Computed values

When tungsten digermanide (P6_222, hexagonal) is calculated with PET-OMAD-S (machine-learned potential), the formation energy is 0.02 eV per atom. When As-site Sb (site 3 of 3) in Ba2Au3CuAs4 (C222, orthorhombic) (on 1 of 12 sublattice sites) is calculated with GGA-PBEsol, the density of states within about 0.4 eV of the Fermi level is 0.357 states/eV per atom. When a (100) surface slab of Au2InSn (thickness ≈ 8 Å, indexed as {11-20} in the underlying hexagonal cell, Bi substituted for the outermost In) is calculated with r2SCAN meta-GGA, the work function is 4.43 eV. When O-site N in SrHOBr (P6_3mc, hexagonal) (on 1 of 8 sublattice sites) is calculated with r2SCAN meta-GGA, the lattice constant a is 4.207 Å, the lattice constant c is 10.59 Å, the mean distance from the doped site to its nearest neighbour is 1.027 Å and the change in volume per atom is 0.632 %. When an atomically thin sheet of CoAsO4 (C2/m, monoclinic) (1 monolayer) is calculated with rVV10, the cleavage energy is 0.39 J/m². When the (11-20) surface of TiZnGa (P-6m2) (4.2 Å film) is calculated with PBEsol+DMFT, the largest lasting moment of a d shell in the paramagnet is 0.462 μB, the largest instantaneous moment of a d shell is 1.736 μB and the mass enhancement of the quasiparticles is 1.304. When S-site Se (site 4 of 4) in Zr2TiVS8 (P2/m, monoclinic) (on 1 of 16 sublattice sites) is calculated with HSE06+D3(BJ), the density of states within about 0.4 eV of the Fermi level is 0.021 states/eV per atom, the spin polarisation near the Fermi level is 55.42 %, the net spin moment of the cell is 2 μB and the largest spin moment on one atom is 1.759 μB. We ran SOGGA on the (101) facet of TiAu4 (I4/m, tetragonal) (d_slab = 16.9 Å) and found that its work function is 5.07 eV. When K2AgAuSeS (Cm) is calculated with r2SCAN meta-GGA, the density is 5.198 g/cm³, the mean distance to the nearest neighbour is 2.766 Å, the lattice constant a is 20.08 Å, the lattice constant b is 4.442 Å, the lattice constant c is 7.657 Å and the β of the conventional cell is 112.4 °. We ran HSE06 hybrid DFT on the (110) surface of zinc-blende BP (F-43m) (19.2 Å film) and found that its computed band gap is 1.18 eV. In the lab, bulk BP (adamantine, F-43m) shows a band gap of 2.0 eV (300 K). We ran r2SCAN meta-GGA on Zn2GaNO2 (Cmc2_1, orthorhombic) and found that its volume is 11.8 Å³ per atom. When the (11-20) facet of Y3Sb2Se (P-3m1, trigonal) (d_slab = 4.2 Å) is calculated with r2SCAN+D3(BJ)-ATM, the work function is 3.27 eV. We ran WC on vanadium-site Sn (site 2 of 2) in Zr3V3C (Fd-3m, cubic) (on 1 of 12 sublattice sites) and found that its density of states within about 0.4 eV of the Fermi level is 1.217 states/eV per atom. We ran HSE06 hybrid DFT on the (10-10) facet of barium hafnium sulfide (R-3c, rhombohedral) (d_slab = 4.1 Å) and found that its ionization potential is 6.85 eV. When neutral interstitial Si in SnSi5Ge6 (P2, monoclinic) (cell size N_atoms = 24) is calculated with HSE06 hybrid DFT, the computed gap between filled and empty levels is 0.000 eV. When Al-site Mn (next to 6 Al and 6 Co) in Co2Al5 (P6_3/mmc, hexagonal) (on 1 of 20 sublattice sites) is calculated with AM05, the density of states within about 0.4 eV of the Fermi level is 0.357 states/eV per atom, the spin polarisation near the Fermi level is 3.30 %, the net spin moment of the cell is 3.232 μB and the largest spin moment on one atom is 2.523 μB. We ran GGA-PBEsol on a neutral Zn vacancy in VRu2Zn (Fm-3m) (32-atom cell) and found that its density of states within about 0.4 eV of the Fermi level is 0.926 states/eV per atom. When a neutral Pd vacancy defect (site 3 of 4) in Pd3Bi (Pmma, orthorhombic) (cell size N_atoms = 32) is calculated with HSE06 hybrid DFT, the density of states within about 0.4 eV of the Fermi level is 0.376 states/eV per atom. We ran HSE06 hybrid DFT on TiPd2Zn3 (P4mm, tetragonal) and found that its net magnetic moment is 0.13 μB per atom. We ran r2SCAN meta-GGA on a neutral Cu vacancy defect (next to 9 Cu and 3 Si) in pentacopper silicide (P-62m, hexagonal) (36-atom host supercell, Si-rich regime) and found that its formation energy is 0.79 eV. When a (010) film of ScAsTe (about 8 Å thick (on the ordered crystal's own axes), with P for the outermost As) is calculated with HSEsol, the electron affinity is 4.25 eV. We ran r2SCAN meta-GGA on W substituting for Cd in cinnabar CdTe (P3121) (1 in 12) (remark: doubtful: the moment doesn't fit the electron count, so bands are partly filled on this k-mesh) and found that its net spin moment of the cell is 2.111 μB and its largest spin moment on one atom is 1.664 μB. We ran GGA-PBEsol on the (110) facet of CaCoTeO5 (C2/c, monoclinic) (d_slab = 10.1 Å) and found that its largest spin moment on one atom is 2.393 μB. When the (10-10) facet of Fe3Al2Ge (P6_3/mmc, hexagonal) (d_slab = 12.6 Å) is calculated with HSE06 hybrid DFT, the work function is 4.31 eV.